When a neutral Sb-on-Ga antisite (site 4 of 5) in InGa5AlSb7 (Cm) (28-atom cell, from the pure elements) is calculated with PET-OMat-S (machine-learned potential), the formation enthalpy is 1.5 eV.

When HfTi3C2 (P-3m1) is calculated with DFT-PBEsol, the E$_{form}$ is -0.7 eV per atom.

When a neutral Ir-on-W antisite in NbWIr2 (Pmmm) (32-atom cell, from the pure elements) is calculated with r²SCAN+SOC (remark: doubtful: it includes the strain energy of another functional's geometry), the formation enthalpy is -0.3 eV.

We ran DFT (LDA) on Ni$_2$Mn(001) surface (I4$_1$/amd) (10.8 Å film) (remark: doubtful: it includes the strain energy of another functional's geometry) and found that its γ$_{surf}$ is 2.7 J/m².